Computed values

HfTi3Si2Ge2 (Pmm2) / WC / formation enthalpy -0.53 eV/atom
Li$_{2}$AgBi intermetallic (F$\bar{4}$3m, cubic) / r2SCAN+SOC / formation enthalpy -0.37 eV/atom
strontium zirconium oxide (Sr$_{2}$Zr$_{7}$O$_{16}$) (R$\bar{3}$, rhombohedral) / DFT-PBE (remark: doubtful: it includes the strain energy of another functional's geometry) / formation enthalpy -3.37 eV/atom
10H-ZnS / PET-OMat-S (machine-learned potential) / formation enthalpy -0.82 eV/atom; vs measured: ZnS (sphalerite, F-43m): formation enthalpy -205.98 kJ/mol, or -1.0674 eV/atom (298.15 K)
indium lithium oxide (InLiO) (P4/mmm, tetragonal) / DFT (LDA) / formation enthalpy -1.36 eV/atom
GeSc$_{2}$Se$_{2}$Te$_{2}$ (I$\bar{4}$m2, tetragonal) / WC / formation enthalpy -1.03 eV/atom
CoIn$_{3}$ intermetallic (P4$_{2}$/mnm, tetragonal) / DFT-PBEsol (remark: doubtful: it includes the strain energy of another functional's geometry) / formation enthalpy -0.06 eV/atom
Zr6Co16Ge7 (Fm-3m) / DFT-PBE / formation enthalpy -0.48 eV/atom
NbInO$_{2}$S$_{2}$ (Cmmm, orthorhombic) / DFT-PBE / formation enthalpy -1.32 eV/atom
Zr$_{2}$MgN$_{3}$Br (P4/mmm, tetragonal) / DFT-PBEsol / formation enthalpy -1.44 eV/atom
SnCdGe$_{2}$O$_{4}$ (Cm, monoclinic) / rev-vdW-DF2 / formation enthalpy -1.20 eV/atom
cesium indium thallium hydride (Cs$_{2}$InTlH$_{6}$) (Fm$\bar{3}$m, cubic) / MACE-MPA-0 (machine-learned potential) / formation enthalpy -0.08 eV/atom
HgCd7S6Se2 (Cm) / DFT (LDA) / formation enthalpy -0.58 eV/atom
VZr2NbSi4 (Pmmm) / DFT-PBEsol (remark: doubtful: it includes the strain energy of another functional's geometry) / formation enthalpy -0.46 eV/atom
lithium titanium sulfide (LiTi$_{3}$S$_{6}$) (P$\bar{3}$m1, trigonal) / vdW-DF-cx (remark: doubtful: it includes the strain energy of another functional's geometry) / formation enthalpy -1.60 eV/atom
ZnGeTe$_{2}$ (R$\bar{3}$m, rhombohedral) / DFT (LDA) / formation enthalpy -0.12 eV/atom
SbB$_{3}$N$_{4}$ (P$\bar{6}$m2, hexagonal) / PET-OMat-S (machine-learned potential) (remark: doubtful: it includes the strain energy of another functional's geometry) / formation enthalpy 1.09 eV/atom
tantalum tungsten sulfide (TaW$_{3}$S$_{8}$) (P$\bar{6}$m2, hexagonal) / r2SCAN+D3(BJ) / formation enthalpy -1.04 eV/atom
ordered Hf$_{0.5}$Zr$_{0.5}$TaS$_{4}$ (P2/m, monoclinic) / DFT-PBE (remark: doubtful: it includes the strain energy of another functional's geometry) / formation enthalpy -1.32 eV/atom
Sn$_{5}$Ga$_{3}$ intermetallic (R$\bar{3}$m, rhombohedral) / DFT-PBEsol / formation enthalpy 0.04 eV/atom
SiC (Imm2, orthorhombic) / PET-MAD-S 1.6 (machine-learned potential) / formation enthalpy 0.27 eV/atom; vs measured: SiC (cubic, beta, F-43m): formation enthalpy -65.3 kJ/mol (298.15 K)
strontium lutetium manganese oxide (Sr$_{2}$Lu$_{2}$MnO$_{6}$) (Cmce, orthorhombic) / PBE+U / formation enthalpy -3.07 eV/atom
RuCuNi (I4mm) / DFT-PBEsol / formation enthalpy 0.18 eV/atom
ordered Ta$_{0.125}$Nb$_{0.875}$C (Fmm2, orthorhombic) / DFT-PBEsol / formation enthalpy -0.22 eV/atom